Calculated properties

[DD-PBE0] oxygen vacancy in amorphous indium–tin oxide (In:Sn atomic ratio 9:1) (remark: a learned potential made the glass; not checked against measurements): standard deviation over sites of the lowest single-hop barrier (charge +2, the vacancy moves) = 0.26 eV
[HISS] interstitial F in amorphous In-Zn-O with an In/Zn atomic ratio of 5/1 (remark: a learned potential made the glass; not checked against measurements; a lower hop is often missed; one hop doesn't show how mobile it is): standard deviation over sites of the lowest single-hop barrier (charge -1, F moves to another place) = 0.54 eV